First-principles data

Task: estimate the r2SCAN+rVV10//rev-vdW-DF2 result for solid Gd(C13H23)3 (C13H23 has SMILES C=C(C=C([CH2-])C(C)(C)C)C(C)(C)C) (molecular solid, P-1, 2 f.u. per primitive cell, assumed isostructural with the neodymium analogue) (remark: the same calculation in rev-vdW-DF2 missed its lab check on differences between like compounds).
Answer: sublimation energy at 0 K without ZPE 179.0 kJ/mol and enthalpy of sublimation at 298 K, estimated as the static sublimation energy minus 2RT 174.1 kJ/mol

Q: What does DD-PBE0 on HSE06 geometries give for La on Zr's site next to Nb on Zr's site in monoclinic ZrO2 (space group P21/c) (charge -1, spin 1/2, about C1 symmetry, nucleus: Nb with 7 O at 1.98 to 2.29 Å, part of the defect and with the most spin) (remark: transition-metal guests' couplings missed their lab check; much of the isotropic part may be the PAW potential's error; the PAW potential put a test molecule's isotropic part far off; the orbital term is left out, and may be large)?
A: The isotropic HFCC of niobium-93 is -237 MHz.

Q: What does r2SCAN give for a Ge–S defect pair (Ge_Al–S_N) in AlN (in the q = -2 charge state)?
A: The Q_N (Bader, single atom at r = 2.5 Å from the defect centre) is -2.23 e, the Q_Al (Bader, single atom at r = 2.7 Å from the defect centre) is 2.38 e, the Q_N (Bader, single atom at r = 2.8 Å from the defect centre) is -2.32 e, the Q_N (Bader, single atom at r = 2.9 Å from the defect centre) is -2.36 e, the Q_Al (Bader, single atom at r = 2.9 Å from the defect centre) is 2.40 e and the ⟨q_Bader⟩ over 2 Al atoms at 3.0 Å from the defect centre is 2.39 e.

Task: estimate the DD-PBE0 result for interstitial H at the Σ3 (111)[1-10] symmetric tilt grain boundary in diamond-cubic Si (charge +1, one solute atom per 1.16 nm²) (remark: not checked against measurements; no finite-size charge correction).
Answer: impurity segregation energy at the preferred site with respect to an interstitial position in bulk Si (negative = exothermic) -0.08 eV

Q: What does DD-RSH-CAM give for an Ir-on-Si substitution (Ir_Si) in zircon-type HfSiO4?
A: The zero-phonon line (ZPL) for hole capture at q = -1 is 4.78 eV, the relaxation energy for hole capture in charge state -1 is 0.90 eV, the mean phonon energy E_ph for capture of a hole by the -1 charge state is 86 meV, the lower-bound Huang-Rhys factor for capture of a hole by the defect with charge -1 is 10.4, the classical barrier for nonradiative hole capture in charge state -1 is 4.21 eV and the emission peak energy for radiative hole capture in charge state -1 is 3.88 eV.

Task: estimate the ωB97M-V/SMD//B3LYP-D4 with 12 explicit outer waters result for aqueous [TeO2(C6H4O2)(OH)2]²⁻ (octahedral, singlet, ligand bound by 2 phenolic O; ligand, in any protonation state: catecholate).
Answer: sum of IAO charges on the outer-shell water molecules -0.52 e

Task: estimate the r2SCAN+rVV10 result for wurtzite AlN alloyed with Ca and Hf at 8.33% and 8.33% of the cation sites, respectively ((0001) film, equibiaxial strain +3%, one SQS realization (Al40Ca4Hf4N48), lowest unconstrained path found for polarization switching in 48 f.u.) (remark: not checked against measurements).
Answer: polarization switching barrier 60.4 meV per formula unit

Task: estimate the HSE06 ΔSCF on r2SCAN geometries result for the O atom (of those within 4 Å) whose 1s level changes most at an O vacancy (charge +2) in melt-quenched amorphous InGaZnO4 (quench rate 3 K/ps) (remark: not checked against measurements; a learned potential made the glass; without the cell's charged background, about 0.2 eV higher per unit of positive charge; some sites aren't minima in HSE06; some sites include a lasting rearrangement of the glass).
Answer: O 1s XPS binding-energy shift from the element's average in the defect-free film (mean over the 4 sites with a bonding environment of 1 In, 1 Ga and 1 Zn) 0.10 eV and O 1s XPS binding-energy shift from the element's average in the defect-free film (mean over the 4 sites with a bonding environment of 1 In, 1 Ga and 2 Zn) 0.33 eV

Q: What does PBEsol ΔSCF on r2SCAN+rVV10 geometries give for an N atom (in C2H6N; bonded to 2 C, and to 3 Ta of the surface) of reacted SiMe2(NMe2)2 (split into C4H12NSi (on Ta) and C2H6N (on Ta)) on bare θ-TaN(0001), ending in Ta (θ = 1.12 nm⁻²) (remark: its lab check passed, but had no case like this; the surface is metastable, as it has a lower form; other products may be lower)?
A: The N 1s core-level binding energy (CLBE, Fermi-level reference, aligned to one measured peak) is 399.62 eV and the N 1s chemical shift referenced to the substrate's own N 1s line is 1.40 eV.

Q: What does rev-vdW-DF2 give for the COH adsorbate on Rh(100)?
A: The net QTAIM charge on the adsorbate is -0.30 e, the adsorption-induced work function change at a coverage of one adsorbate per 1.16 nm² is -0.21 eV and the highest adsorbate normal-mode frequency (harmonic approximation) is 3539 cm-1.

Q: What does HSE06 give for C replacing O, plus added H, near the interface of an amorphous Al2O3 layer on amorphous InGaZn4O7 (within non-crystalline InGaZn4O7, 1.9 Å from interface no. 1) (remark: one site in one model; includes a wider rearrangement of the stack; the passivant doesn't stay bonded at the defect; not checked against measurements)?
A: The energy released on binding a free H atom, with the defect in charge state +4 both before and after is 1.31 eV and the energy released on binding a free H atom, with the defect in charge state 0 both before and after is 3.76 eV.

Q: What does ωB97X-D3(BJ) give for the gas-phase oxidative addition Ru(acac)2(CO) + N2H4 → Ru(acac)2(NH2)2(CO) (acac: acetylacetonate)?
A: The Hirshfeld partial charge on the Ru atom of the first reactant is 0.49 e, the d(N–N) of the reacting bond in the second reactant is 1.42 angstrom, the Mayer bond order of the reacting N–N bond in the second reactant is 1.08 and the second reactant's Hirshfeld charge on the reaction-site nitrogen atom is -0.23 e.